{"formula": "CuScSi", "sg": "P6_3mc, #186", "xc": "r2SCAN meta-GGA", "calculated band-gap energy [eV]": 0.00}
{"formula": "silver tantalate", "sg": "R-3c, #167", "xc": "r2SCAN+rVV10", "calculated band-gap energy [eV]": 2.27}
{"formula": "AuICl2", "sg": "C2/m", "xc": "HSE06 hybrid DFT", "calculated band-gap energy [eV]": 1.71}
{"formula": "ditellurium pentoxide", "sg": "P2_1, #4", "xc": "HSE06 hybrid DFT", "calculated band-gap energy [eV]": 3.17}